First-principles data

When neutral antisite Si on the Ge sublattice (next to 3 Si and 1 Sn) in SnSi2Ge3 (space group P3m1, #156) (24-atom supercell) is calculated with r²SCAN+rVV10, the electronic DOS in a window of about ±0.4 eV centered on the Fermi energy is 0.062 states/eV per atom.
We ran DFT (PBEsol) on the (11-20) facet of alpha-germanium(II) telluride (4.2 Å thick) (remark: doubtful: it includes the strain energy of another functional's geometry) and found that its specific surface energy is 0.30 J/m².
When alpha-tin(II) oxide (space group P4/nmm, #129) is calculated with PBE+D3(BJ), the formation energy is -1.35 eV per atom. When it is measured, the formation enthalpy is -285.8 kJ/mol (298 K).
We ran DFT (r2SCAN) on the (010) facet of CrB-type NiZr (9.9 Å thick) and found that its average nearest-neighbor distance ⟨dNN⟩ is 2.623 Å, its height difference between the highest and lowest nuclei in the film is 7.649 Å and its shortest interatomic distance d_min is 2.590 Å.
When a neutral Mg vacancy (site 2 of 3) in Mg5CdO6 (space group C2/m) (24-atom cell) is calculated with PBE0, the cell spin magnetic moment is 2 Bohr magnetons and the largest local spin magnetic moment μ_spin is 0.244 Bohr magnetons.
We ran DFT (LDA) on a neutral Nb vacancy in Li2TaNbO6 (space group R3) (40-atom cell) and found that its cell spin magnetic moment is 5 Bohr magnetons and its largest local spin magnetic moment μ_spin is 0.927 Bohr magnetons.
We ran DFT (PBEsol) on a two-dimensional crystal of Sn3S2Te2Se2 and found that its average nearest-neighbor distance ⟨dNN⟩ is 2.677 Å, its thickness between the outermost atoms is 3.635 Å, its cell parameter a is 6.646 Å, its cell length b is 11.51 Å, its average distance from Se to its 3 nearest neighbors is 2.706 Å and its average distance from Te to its 3 nearest neighbors is 2.903 Å.
We ran PET-OMat-S (machine-learned potential) on the (11-20) surface of InGaNSb (space group R3m) (7.8 Å film) and found that its specific surface energy is 0.25 J/m².
We ran DFT (LDA) on a two-dimensional crystal of ordered InSe0.5S0.5 (space group P21/m, #11) (2 layers thick) and found that its E_vac − E_VBM is 5.82 eV.
When SnTiHf2S8 (space group P2/m, #10) is calculated with hybrid DFT (HSE06), the calculated E_gap is 0.87 eV.
We ran r²SCAN+rVV10 on a two-dimensional crystal of Sn2Zr2SSe7 (space group Cm, #8) (1-layer) and found that its workfunction is 6.09 eV.
We ran DFT (r2SCAN) on the (110) facet of WVGe2Si2 (space group P4/mmm, #123) (9.1 Å thick) and found that its electronic DOS in a window of about ±0.2 eV centered on the Fermi energy is 0.751 states/eV per atom.
We ran DFT (r2SCAN) on In substituting for Si (site 4 of 4) in IrPt3Si4 (space group Pm) (1 in 16) (remark: doubtful: it includes the strain energy of another functional's geometry) and found that its substitution energy E_sub is 0.88 eV.
We ran RPBE on the (001) facet of nickel monoxide (space group Fm-3m, #225) (4.2 Å thick) (remark: not the ground state) and found that its electronic DOS in a window of about ±0.2 eV centered on the Fermi energy is 0.347 states/eV per atom, its spin polarisation in the vicinity of the Fermi level is -18.83 % and its largest local spin magnetic moment μ_spin is 1.487 Bohr magnetons.
When P replacing O (site 2 of 6) in NbTaO5 (space group P2/m, #10) (on 1 of 20 sublattice sites) is calculated with r²SCANh, the calculated widest gap in the density of states around EF is 2.102 eV, the calculated gap between the highest occupied and lowest unoccupied levels is 2.102 eV, the cell spin magnetic moment is 1 Bohr magnetons and the largest local spin magnetic moment μ_spin is 0.460 Bohr magnetons.
We ran DFT (PBE) on B substituting for N in rock-salt ZrN (space group Fm-3m) (12.5% B) (remark: doubtful) and found that its electronic DOS in a window of about ±0.4 eV centered on the Fermi energy is 0.300 states/eV per atom.
We ran rigid-ion Morse (force field) on Sn2SiGeO8 (space group Immm, #71) and found that its incompressibility is 244 GPa.
When Hf2SnO6 (space group C222, #21) is calculated with MACE-MPA-0 (machine-learned potential), the cell volume per atom is 24.7 A^3/atom.
We ran DFT (r2SCAN) on a neutral O-site vacancy (site 2 of 4) in TaNb2VO8 (space group Cmm2, #35) (24-atom supercell) and found that its electronic DOS in a window of about ±0.4 eV centered on the Fermi energy is 0.401 states/eV per atom, its spin polarisation in the vicinity of the Fermi level is 25.54 %, its cell spin magnetic moment is 4.885 Bohr magnetons and its largest local spin magnetic moment μ_spin is 2.312 Bohr magnetons.
When Re3S4Cl (space group P-1, #2) is calculated with DFT (PBE) (remark: doubtful: it includes the strain energy of another functional's geometry), the formation energy is -0.66 eV per atom.
When the (110) facet of SnHfO4 (space group I41md, #109) (9.6 Å thick) is calculated with LAK (remark: doubtful: it includes the strain energy of another functional's geometry), the specific surface energy is 1.56 J/m².
When Mo6AlPt (space group Pm-3) is calculated with DFT (PBE), the calculated E_gap is 0.00 eV.
We ran HSE06@PBE on a sheet of Bi2Te3 (space group R-3m) (1 layer) and found that its E_vac − E_CBM is 4.11 eV. Experiment gives Bi2Te3 (R-3m) an electron affinity of 5.2 eV.
We ran DFT (PBEsol) on Ti3CN2 (space group P-3m1, #164) and found that its cell parameter a is 2.995 Å and its lattice constant c is 7.339 Å.